NbMo2O6 in P42/mnm; r2SCAN; K0 225 GPa
Nb3AlC in Cmcm, orthorhombic; r2SCAN; K0 198 GPa
YCoAl2 in Cmcm, orthorhombic; r2SCAN; K0 95 GPa
Ba2LaReO6 in Fm-3m, cubic; r2SCAN; K0 138 GPa
Ni3(PO4)2·8H2O in C2/m; r2SCAN+U+rVV10; K0 58 GPa
K3Mg2H7 in I4/mmm, tetragonal; r2SCAN; K0 28 GPa
double perovskite Ba2MnWO6; r2SCAN+U; K0 135 GPa
AgGaTeS in Cc; r2SCAN+rVV10; K0 58 GPa
MgIn2Cl4 in Pbam, orthorhombic; r2SCAN; K0 13 GPa
Li2Si in R-3m, rhombohedral; r2SCAN; K0 34 GPa
TaAu4 in I4/m, tetragonal; r2SCAN; K0 184 GPa
SrAu2Cd5 in Immm, orthorhombic; r2SCAN; K0 58 GPa
Y3GaTe2 in C2/m, monoclinic; r2SCAN; K0 58 GPa
B19 MoRh in Pmma; r2SCAN; K0 287 GPa
Hf5Co in Cmcm, orthorhombic; r2SCAN; K0 123 GPa
Tl3AlF6 in R-3, rhombohedral; r2SCAN; K0 40 GPa